First-principles data

transition-state theory on optB88-vdW//r²SCAN+rVV10 run on non-crystalline SiO2 with 4.1 surface OH groups per square nanometer, reaction [C4H7O2]* + Ru(EtCp)2 → EtCp* + [C4H7O2]Ru(EtCp) (Ru(EtCp)2 = bis(ethylcyclopentadienyl)ruthenium) at a full inhibitor layer of butanoic acid (bound by nPrCOOH + OH* → C4H7O2* + H2O; 3.4 per nm²), supercell area 1.45 nm², p_gas = 10 Pa (remark: not checked against measurements; a higher saddle may lie on the way; from a constrained structure, not a true saddle; one patch of a glass that a learned potential made; the by-product is still bonded; the separated products may be too high; the slab has a lower form; with estimated vibrations) finished: log10 of the site-normalized net reaction rate in s⁻¹ at 150 °C, with competing channels neglected = -37.1, log10 of the site-normalized net reaction rate in s⁻¹ at 250 °C, with competing channels neglected = -30.7, log10 of the site-normalized net reaction rate in s⁻¹ at 350 °C, with competing channels neglected = -26.3
transition-state theory on r²SCAN+rVV10 run on clean Ru(0001) surface, reaction Ru(PhEt)(Et-chd) → Ru(PhEt)* + Et-chd* (Ru(PhEt)(Et-chd) = (1-ethyl-1,4-cyclohexadiene)(ethylbenzene)ruthenium) at a full inhibitor layer of butanal (bound by butanal → C4H7O* + ½ H2; 3.8 per nm²), less one molecule per cell,, supercell area 1.57 nm², p_gas = 10 Pa (remark: not checked against measurements; a by-product's leaving isn't counted; a spectator ligand has slipped on or left its metal; from a constrained structure, not a true saddle; the inhibitors move aside, over an unknown barrier; with estimated vibrations) finished: log10 of the site-normalized net reaction rate in s⁻¹ at 150 °C, with competing channels neglected = -11.1, log10 of the site-normalized net reaction rate in s⁻¹ at 250 °C, with competing channels neglected = -9.0, log10 of the site-normalized net reaction rate in s⁻¹ at 350 °C, with competing channels neglected = -7.6
transition-state theory on rev-vdW-DF2//r²SCAN+rVV10 run on clean W(110) surface, reaction [CH3O3S]* + Hf(NMe2)4 → NMe2* + [CH3O3S]Hf(NMe2)3* (Hf(NMe2)4 = tetrakis(dimethylamido)hafnium) at a full inhibitor layer of methanesulfonic acid (bound by MeSO3H → CH3SO3* + ½ H2; 6.1 per nm²), less one molecule per cell,, supercell area 1.48 nm², p_gas = 10 Pa (remark: not checked against measurements; a lower path may exist; an unconfirmed saddle; its electronic state is in doubt; the product can fall back, so it assumes a further step that takes 1 s; with estimated vibrations) finished: log10 of the site-normalized net reaction rate in s⁻¹ at 150 °C, with competing channels neglected = -30.6, log10 of the site-normalized net reaction rate in s⁻¹ at 250 °C, with competing channels neglected = -28.6, log10 of the site-normalized net reaction rate in s⁻¹ at 350 °C, with competing channels neglected = -27.1
transition-state theory on HSE06-D3(BJ)//r²SCAN+rVV10 run on amorphous Si3N4 with 4.3×10¹⁴ cm⁻² NH2 and 4.3×10¹⁴ cm⁻² NH, reaction N-H* + SiH2I2 → N-SiH2I* + HI, supercell area 1.16 nm², p_gas = 10 Pa (remark: r2SCAN+rVV10 missed its lab check on sticking probabilities; its edge-sharing tetrahedra may be unusually reactive; one patch of a glass that a learned potential made; the adsorbed by-product has given its proton to another atom; the adsorbed molecule has a nearly broken bond; the slab has a lower form) finished: log10 of the site-normalized net reaction rate in s⁻¹ at 150 °C, with competing channels neglected = 4.2, log10 of the site-normalized net reaction rate in s⁻¹ at 250 °C, with competing channels neglected = 4.1, log10 of the site-normalized net reaction rate in s⁻¹ at 350 °C, with competing channels neglected = 3.9, log10 of the site-normalized net reaction rate in s⁻¹ at 450 °C, with competing channels neglected = 3.4
transition-state theory on ωB97M-V//r²SCAN+rVV10 run on non-crystalline HfO2 with 6.7 surface OH groups per square nanometer, reaction O-H* + HfCp(NMe2)3 → O-Hf(C5H5)(NMe2)2* + HNMe2 (HfCp(NMe2)3 = (cyclopentadienyl)tris(dimethylamido)hafnium) at a full inhibitor layer of pivalic acid (bound by tBuCOOH + OH* → C5H9O2* + H2O; 3.3 per nm²), supercell area 1.19 nm², p_gas = 10 Pa (remark: not checked against measurements; a surface atom is drawn up, over an unknown barrier; an unconfirmed saddle; one patch of a glass that a learned potential made; with estimated vibrations) finished: log10 of the site-normalized net reaction rate in s⁻¹ at 150 °C, with competing channels neglected = -32.1, log10 of the site-normalized net reaction rate in s⁻¹ at 250 °C, with competing channels neglected = -27.3, log10 of the site-normalized net reaction rate in s⁻¹ at 350 °C, with competing channels neglected = -24.1
transition-state theory on ωB97M-V//r²SCAN+rVV10 run on non-crystalline Al2O3 with 7.2 surface OH groups per square nanometer, reaction OH* + EtOH → OEt* + H2O (EtOH = ethanol), supercell area 1.11 nm², p_gas = 10 Pa (remark: r2SCAN+rVV10 missed its lab check on sticking probabilities; one patch of a glass that a learned potential made; the slab has a lower form) finished: log10 of the site-normalized net reaction rate in s⁻¹ at 150 °C, with competing channels neglected = 1.2, log10 of the site-normalized net reaction rate in s⁻¹ at 250 °C, with competing channels neglected = 1.2, log10 of the site-normalized net reaction rate in s⁻¹ at 350 °C, with competing channels neglected = 1.0, log10 of the site-normalized net reaction rate in s⁻¹ at 450 °C, with competing channels neglected = 0.9